Calculated properties

Crystal; Symmetry; Case; Functional; Theoretical max. energy gap near EF [eV]; Theoretical electronic gap between occupied and empty levels [eV]
ordered Sb2Se0.5Te2.5; P1; neutral antimony monovacancy (site 1 of 4), 30-atom cell; DFT-LDA; 0.216; 0.000